First-principles data

The neutral point defect Va(Ge) (site 2 of 3) in Al3MgBa2Ge4 (P-4m2) (30 atoms/cell) was studied in GGA-PBEsol, where its density of states within about 0.4 eV of the Fermi energy equals 0.310 states/eV per atom. Within MS1, the point defect Mn(Ge) in Fe13Ge3 (Pm-3m) (1 of 6 replaced) is found to have a density of states within about 0.4 eV of the Fermi energy of 0.764 states/eV per atom, a spin polarization near EF of -16.17 %, a total spin moment per cell of 56.91 Bohr magnetons and a largest local spin magnetic moment μ_spin of 2.501 Bohr magnetons. Within AM05, A15 Nb3Ge (Pm-3n) is found to have a density of states within about 0.4 eV of the Fermi energy of 1.113 states/eV per atom. The point defect P(N) (next to 4 Hf, 1 V and 1 W) in WV2HfN2 (P4mm) (doped with 25% phosphorus) was studied in MS0, where its density of states within about 0.4 eV of the Fermi energy equals 0.584 states/eV per atom. The point defect Zn(Si) in Pd5Y2Si2 (P4/mmm) (1 of 8 replaced) was studied in r²SCAN, where its density of states within about 0.4 eV of the Fermi energy equals 0.354 states/eV per atom. The point defect N(C) in Sc4C2SSe (P-6m2) (1 of 8 replaced) was studied in BLYP, where its density of states within about 0.4 eV of the Fermi energy equals 0.174 states/eV per atom. The neutral point defect Va(W) (site 3 of 3) in W3V3N4 (P4mm) (40 atoms/cell) was studied in HSE, where its density of states within about 0.4 eV of the Fermi energy equals 0.344 states/eV per atom. Ta3B4 (Immm) was studied in r2SCAN+rVV10, where its density of states within about 0.4 eV of the Fermi energy equals 0.260 states/eV per atom. WGeSi (Fmm2) was studied in HSEsol, where its density of states within about 0.4 eV of the Fermi energy equals 0.102 states/eV per atom. Cd substituting for Au in Ti2VAu (P4/mmm) (1 in 8) was studied in GGA-PBEsol, where its density of states within about 0.4 eV of the Fermi energy equals 1.169 states/eV per atom. The point defect Ta(Hf) (6-fold site) in Ti2Ni-type RhHf2 (1 of 16 replaced) was studied in r²SCAN, where its density of states within about 0.4 eV of the Fermi energy equals 0.837 states/eV per atom. Within vdW-DF2, Ni2Ru4VTi (Cmmm) is found to have a density of states within about 0.4 eV of the Fermi energy of 0.908 states/eV per atom. Within r²SCAN, TiIrCo4 (F-43m) (remark: doubtful) is found to have a density of states within about 0.4 eV of the Fermi energy of 0.965 states/eV per atom, a spin polarization near EF of -48.39 %, a polycrystalline shear modulus in the Voigt-Reuss-Hill approximation of 95.72 GPa, an isotropic Young's modulus in the Voigt–Reuss–Hill (VRH) scheme of 251.7 GPa, an elastic modulus C11 of 344.3 GPa and an elastic modulus C12 of 167.2 GPa. The point defect Pd(Ge) in Ni2Ge (P6_3/mmc) (1 of 12 replaced) was studied in r²SCAN, where its density of states within about 0.4 eV of the Fermi energy equals 0.602 states/eV per atom. Within GGA-PBEsol, AlPdPt2 (P4/mbm) is found to have a density of states within about 0.4 eV of the Fermi energy of 0.625 states/eV per atom. The neutral point defect Zr(Mg) in Zr3MgN (Pmmm) (30 atoms/cell) was studied in HSE, where its density of states within about 0.4 eV of the Fermi energy equals 0.533 states/eV per atom.